Ca2IrPd3Ga4 (P-4m2) by r²SCAN -> a 4.255 Å, length of lattice vector c 10.26 Å